Simulation summary

Hf3TiP4 [P3m1]
functional: r²SCAN
mass density: 8.480 g/cm³
mean nearest-neighbour distance: 2.548 Å
lattice parameter along the a axis: 3.626 Å
c lattice constant: 12.17 Å
mean bond length between the Ti site and its 6 nearest neighbours: 2.529 Å

InAl3As2P2 [P3m1], -1% uniaxial strain along [11-20]
functional: HSE
volume per atom: 23 Å^3/atom

Sn4S6SeTe [P3m1], on the lattice of Zr4S6SeTe
functional: SCAN+rVV10
near-Fermi-level density of states (DOS, window half-width ≈ 0.4 eV): 0.162 states/eV per atom

Zr3Pt2NiSi3 [Imm2]
functional: GGA-PBEsol
volume per atom: 18 Å^3/atom

NaCl-type ZnS, -0.8% (001) biaxial strain
functional: HSE
calculated band gap: 0.7 eV
lab value: unstrained ZnS (β, F-43m): band gap 3.6 eV (0 K)

NdIr2Cd [Pmma]
functional: MACE-MPA-0 (machine-learned potential)
lowest zone-center optical phonon frequency (negative if imaginary): 37.17 1/cm

RhC6N6H3 [P-31m], -2.4% (0001) biaxial strain
functional: r²SCAN
volume per atom: 13 Å^3/atom

Li2CN2 [I4/mmm], +1% biaxial strain in the (001) plane, other dimensions held
functional: optB88-vdW
calculated smallest valence-to-conduction band gap at the same k-point: 3.604 eV